DFT results

compound  system  functional  remark  result
CH2CCHCCH on η2-CuAl(001), Al/Cu termination, axes chosen so that b < c < a  -  r2SCAN+rVV10//rev-vdW-DF2  the same calculation in rev-vdW-DF2 missed its lab check on binding energies  G_ads (harmonic), 10 Pa, 200 °C -1.54 eV; G_ads (harmonic), 10 Pa, 300 °C -1.22 eV; G_ads (harmonic), 10 Pa, 400 °C -0.91 eV
Al(CH3CH(CH2)CH3)3 on Al-terminated NiAl(100)  -  optB88-vdW//rev-vdW-DF2  the same calculation in rev-vdW-DF2 missed its lab check on binding energies; some starts fell apart, so it may be short-lived  G_ads (harmonic), 10 Pa, 200 °C -0.48 eV; G_ads (harmonic), 10 Pa, 300 °C -0.18 eV; G_ads (harmonic), 10 Pa, 400 °C 0.13 eV
Al(CH3CH(CH2)CH3)2(CH3) adsorbed on Al-terminated D023-ZrAl3(110)  -  r2SCAN+rVV10//rev-vdW-DF2  the same calculation in rev-vdW-DF2 missed its lab check on binding energies; some starts fell apart, so it may be short-lived  G_ads (harmonic), 10 Pa, 200 °C -0.07 eV; G_ads (harmonic), 10 Pa, 300 °C 0.25 eV; G_ads (harmonic), 10 Pa, 400 °C 0.57 eV
HN(CH3)2 on Al-terminated Ni2Al3(10-11)  -  optB88-vdW//rev-vdW-DF2  the same calculation in rev-vdW-DF2 missed its lab check on binding energies  G_ads (harmonic), 10 Pa, 200 °C -0.07 eV; G_ads (harmonic), 10 Pa, 300 °C 0.19 eV; G_ads (harmonic), 10 Pa, 400 °C 0.44 eV
CH3CH2CH2CH3* on Rh(100)  -  optB88-vdW//rev-vdW-DF2  the same calculation in rev-vdW-DF2 missed its lab check on binding energies  G_ads (harmonic), 10 Pa, 200 °C 0.44 eV; G_ads (harmonic), 10 Pa, 300 °C 0.67 eV; G_ads (harmonic), 10 Pa, 400 °C 0.90 eV
SiCl2F2 adsorbate on the Si-terminated (021) surface of ZrSi2 (axis setting c < a < b)  -  optB88-vdW//rev-vdW-DF2  the same calculation in rev-vdW-DF2 missed its lab check on binding energies  G_ads (harmonic), 10 Pa, 200 °C 0.81 eV; G_ads (harmonic), 10 Pa, 300 °C 1.04 eV; G_ads (harmonic), 10 Pa, 400 °C 1.28 eV
SiH3CH3 adsorbed on the (131) surface of C54-phase TiSi2 with mixed Si/Ti termination (lattice parameters a < b < c)  -  RPBE//rev-vdW-DF2  the same calculation in rev-vdW-DF2 missed its lab check on binding energies  G_ads (harmonic), 10 Pa, 200 °C 0.81 eV; G_ads (harmonic), 10 Pa, 300 °C 1.05 eV; G_ads (harmonic), 10 Pa, 400 °C 1.29 eV
ZnF2* on Pt(111)  -  rev-vdW-DF2  this method missed its lab check on binding energies  G_ads (harmonic), 10 Pa, 200 °C -0.01 eV; G_ads (harmonic), 10 Pa, 300 °C 0.21 eV; G_ads (harmonic), 10 Pa, 400 °C 0.42 eV
MoOBr4 on Si-terminated Mo5Si3(110)  -  optB88-vdW//rev-vdW-DF2  the same calculation in rev-vdW-DF2 missed its lab check on binding energies  G_ads (harmonic), 10 Pa, 200 °C -2.29 eV; G_ads (harmonic), 10 Pa, 300 °C -1.99 eV; G_ads (harmonic), 10 Pa, 400 °C -1.70 eV
AlH2(Me-amd) adsorbed on Al-terminated RuAl(100)  Me-amd: N,N'-dimethylacetamidinate  RPBE//rev-vdW-DF2  the same calculation in rev-vdW-DF2 missed its lab check on binding energies  G_ads (harmonic), 10 Pa, 200 °C 0.25 eV
AlCpCl2 adsorbed on Al/Cu-terminated θ-CuAl2(101)  -  r2SCAN+rVV10//rev-vdW-DF2  the same calculation in rev-vdW-DF2 missed its lab check on binding energies  G_ads (harmonic), 10 Pa, 200 °C -0.50 eV; G_ads (harmonic), 10 Pa, 300 °C -0.24 eV; G_ads (harmonic), 10 Pa, 400 °C 0.02 eV
Ru(acac)2(CO)2 adsorbed on Ru(10-11)  acac: acetylacetonate  optB88-vdW//rev-vdW-DF2  the same calculation in rev-vdW-DF2 missed its lab check on binding energies  G_ads (harmonic), 10 Pa, 200 °C -2.69 eV; G_ads (harmonic), 10 Pa, 300 °C -2.31 eV; G_ads (harmonic), 10 Pa, 400 °C -1.94 eV
SiH3Br on the Sc/Si-terminated ScSi(010) surface (c < a < b setting)  -  rev-vdW-DF2  this method missed its lab check on binding energies; some starts fell apart, so it may be short-lived  G_ads (harmonic), 10 Pa, 200 °C -0.56 eV; G_ads (harmonic), 10 Pa, 300 °C -0.31 eV; G_ads (harmonic), 10 Pa, 400 °C -0.07 eV
SiCl2 adsorbed on Si-terminated HfSi(210) (axes b < c < a)  -  RPBE//rev-vdW-DF2  the same calculation in rev-vdW-DF2 missed its lab check on binding energies  G_ads (harmonic), 10 Pa, 200 °C -0.38 eV; G_ads (harmonic), 10 Pa, 300 °C -0.12 eV; G_ads (harmonic), 10 Pa, 400 °C 0.13 eV